Calculated properties

Formula; Space group; Case; Functional; Remark; Result
Se₄SnZr; I4̄; +3% biaxial strain in the (110) plane; SevenNet-0 (machine-learned potential); -; "strain-induced change in total energy 2.851 meV per atom; average in-plane stress (σxx + σyy)/2 (tensile > 0) 0.488 GPa"
S₄Sn₃Te₄Ti; R3m; -1.6% biaxial strain in the (0001) plane; PET-OMat-S (machine-learned potential); -; "strain-induced change in total energy 1.856 meV per atom; average in-plane stress (σxx + σyy)/2 (tensile > 0) -0.652 GPa"
fluorite CdF2; Fm-3m; +2.4% biaxial strain in the (111) plane; DFT-PBE; -; "strain-induced change in total energy 3.551 meV per atom; average in-plane stress (σxx + σyy)/2 (tensile > 0) 1.917 GPa"
MoO₃; -; two-dimensional crystal, +2% biaxial strain in its plane; WC; -; "strain-induced change in total energy 7.494 meV per atom; average in-plane stress (tensile positive) 3.103 N/m"
wurtzite GaN; P63mc; +2.4% uniaxial strain along [1-100], other dimensions held; GFN1-xTB (tight binding); -; "strain-induced change in total energy 3.951 meV per atom; uniaxial stress σ (positive in tension) 4.004 GPa"
CaGa2As2; R-3m; +2% uniaxial strain along [11-20]; PET-OMAD-S (machine-learned potential); -; "strain-induced change in total energy 2.551 meV per atom; uniaxial stress σ (positive in tension) 1.778 GPa"
Bi₂GaO₆Sc; R3̄; -3% biaxial strain in the (0001) plane, other dimensions held; MACE-MPA-0 (machine-learned potential); -; "strain-induced change in total energy 23.09 meV per atom; average in-plane stress (σxx + σyy)/2 (tensile > 0) -9.766 GPa"
ordered Sn₀.₅Ge₀.₂₅Si₀.₂₅O₂; Pm; +1.5% biaxial strain in the (001) plane; SevenNet-0+D3(BJ) (machine-learned potential); -; "strain-induced change in total energy 4.254 meV per atom; average in-plane stress (σxx + σyy)/2 (tensile > 0) 4.293 GPa"
MgGeO3; C2/m; +2% biaxial strain in the (001) plane, other dimensions held; MACE-MPA-0 (machine-learned potential); -; "strain-induced change in total energy 7.721 meV per atom; average in-plane stress (σxx + σyy)/2 (tensile > 0) 5.206 GPa"
ordered In₀.₅Ga₀.₂₅Al₀.₂₅Sb; Pmm2; +1% uniaxial strain along [010]; DFT (LDA); -; "strain-induced change in total energy 0.636 meV per atom; uniaxial stress σ (positive in tension) 0.675 GPa"
tetragonal BaO₃Ti; P4mm; -0.5% biaxial strain in the (001) plane; rigid-ion Morse (force field); doubtful; "strain-induced change in total energy 0.423 meV per atom; average in-plane stress (σxx + σyy)/2 (tensile > 0) -1.070 GPa"
O₆PbSc₂Sn; R3; +4.5% shear strain between [1-100] and [11-20]; MACE-MPA-0 (machine-learned potential); -; "strain-induced change in total energy 4.953 meV per atom; τ_shear 2.618 GPa"
Br₂Cs₂F₄Zr; P4/mmm; +1% uniaxial strain along [001]; PET-MAD-S 1.6 (machine-learned potential); -; "strain-induced change in total energy 0.140 meV per atom; uniaxial stress σ (positive in tension) 0.187 GPa"
O₃Sc₂; R3̄c; +2% uniaxial strain along [0001], other dimensions held; CHGNet 0.3.0 (machine-learned potential); -; "strain-induced change in total energy 3.015 meV per atom; uniaxial stress σ (positive in tension) 4.070 GPa"
delta2-MoN; -; +2% uniaxial strain along [1-100]; MACE-MPA-0 (machine-learned potential); -; "strain-induced change in total energy 6.089 meV per atom; uniaxial stress σ (positive in tension) 9.609 GPa"
S₄VW; -; two-dimensional crystal, +1.6% biaxial strain in its plane; SevenNet-0 (machine-learned potential); -; "strain-induced change in total energy 6.718 meV per atom; average in-plane stress (tensile positive) 2.235 N/m"